We ran r2SCAN on substitutional Ge on the Al site (GeAl) in ThAl2 (space group Fd-3m, no. 227) (on 1 of 16 sublattice sites) and found that its substitution energy is 0.03 eV.